Simulation summary

LiBeBO3 (P-1), at a temperature of 600 K by r²SCAN => 50% quantile of the κL-weighted phonon frequency distribution for a 100 nm grain size 126 cm-1, 90% quantile of the κL-weighted phonon frequency distribution for a 100 nm grain size 455 cm-1
AlSiSe (R-3m), at 600 K by r2SCAN+rVV10 => 50% quantile of the κL-weighted phonon frequency distribution for a 100 nm grain size 97 cm-1, 90% quantile of the κL-weighted phonon frequency distribution for a 100 nm grain size 169 cm-1
ZnMnSi2O6 (C2/c), at 300 K by r2SCAN+U => 50% quantile of the κL-weighted phonon frequency distribution for a 100 nm grain size 88 cm-1, 90% quantile of the κL-weighted phonon frequency distribution for a 100 nm grain size 357 cm-1
Zn3Ga2Se6 (R3), at a temperature of 600 K by r²SCAN => 50% quantile of the κL-weighted phonon frequency distribution for a 100 nm grain size 40 cm-1, 90% quantile of the κL-weighted phonon frequency distribution for a 100 nm grain size 75 cm-1